Formula & Case & Functional & Remark & Result \\
\hline
Na_i in a-SiCN:H ([H] = 21 at.%) & q = +1, average of the lowest-energy sites of the cells & DFT (r2SCAN) & the glass is a bond-switching model; the guest binds to a flaw of the glass in some cells & Bader partial charge of sodium 0.89 e; net spin magnetization 0 Bohr magnetons \\
Na at an Ta site in a-Ta50Si20N30 & averaged over the different sites & DFT (r2SCAN) & a learned potential made the glass & Bader partial charge of sodium 0.79 e; Bader volume of Na 7.0 Å^3; Na magnetic moment 0.0 Bohr magnetons; shortest interatomic distance from Na 2.27 Å \\
one Na atom on free-standing monolayer 1H-WSe2 with a vacancy of one W and all its six Se neighbours & where it lands & r2SCAN+rVV10 & - & Bader partial charge of sodium 0.85 e; Na magnetic moment (Hirshfeld) 0.00 Bohr magnetons; net spin magnetization 1 Bohr magnetons; shortest Na-Se distance 3.26 Å; shortest Na-W distance 3.56 Å \\
single Na atom on free-standing ML 1H-MoS2 with one empty S column & at its adsorption site & r2SCAN+rVV10 & - & Bader partial charge of sodium 0.89 e; Na magnetic moment (Hirshfeld) 0.00 Bohr magnetons; net spin magnetization 1 Bohr magnetons; shortest Na-Mo distance 3.30 Å \\
an extra Na atom in amorphous Al3O3N & charge +1, mean over cells & DFT (r2SCAN) & a learned potential made the glass & Bader charge of Na at the migration saddle point 0.84 e; M_tot at the migration TS 0 Bohr magnetons; nearest-neighbour distance of Na at the migration saddle point 2.09 Å; elastic strain energy of the glass network at the migration transition state 2.31 eV \\
one Na atom on free-standing pristine monolayer 1H-TaS2 & where it lands & rev-vdW-DF2 & - & Bader partial charge of sodium 0.89 e; Na magnetic moment (Hirshfeld) 0.00 Bohr magnetons; net spin magnetization 0 Bohr magnetons; shortest Na-S distance 2.76 Å; shortest Na-Ta distance 3.57 Å \\
Na on Ta's site in amorphous TaC & mean over sites & DFT (r2SCAN) & a learned potential made the glass & Bader partial charge of sodium 0.80 e; Bader volume of Na 7.0 Å^3; Na magnetic moment 0.0 Bohr magnetons; shortest interatomic distance from Na 2.35 Å \\
single Na atom on free-standing graphene with a one-ring six-atom hole & at its adsorption site & r2SCAN+rVV10 & - & Bader partial charge of sodium 0.86 e; Na magnetic moment (Hirshfeld) 0.01 Bohr magnetons; net spin magnetization 1 Bohr magnetons; shortest Na-C distance 2.52 Å \\